At the DFT-r2SCAN level, rutile tin dioxide [P42/mnm] shows a highest phonon at Γ with LO-TO splitting of 764 cm⁻¹. Experiment gives EuTe (phase not stated) a zone-centre LO phonon of 145 cm⁻¹ (1.8 K, resonant Raman scattering). According to DFT-PBEsol, rock-salt europium telluride (remark: the same as without the splitting, since it is a metal in PBEsol) has a highest phonon at Γ with LO-TO splitting of 123 cm⁻¹. According to DFT-PBE, tetragonal magnesium fluoride has a highest phonon at Γ with LO-TO splitting of 589 cm⁻¹. According to DFT (LDA), double perovskite Ba2MgWO6 [Fm-3m] has a highest phonon at Γ with LO-TO splitting of 825 cm⁻¹. At the BLYP level, ZrSnS3 [Pnma] (remark: it relaxed far from the starting structure) shows a highest phonon at Γ with LO-TO splitting of 309 cm⁻¹. In the lab, RbBr (Fm-3m) shows a zone-centre LO phonon of 129 cm⁻¹. At the revPBE+D3 level, B1 rubidium bromide shows a highest phonon at Γ with LO-TO splitting of 122 cm⁻¹ and a LO phonon at Γ of 122 cm⁻¹. According to DFT-PBEsol, Mg3Al2Si3O12 garnet has a highest phonon at Γ with LO-TO splitting of 1038 cm⁻¹. At the PBE0 level, wulfenite (PbMoO4) [I41/a] shows a highest phonon at Γ with LO-TO splitting of 923 cm⁻¹.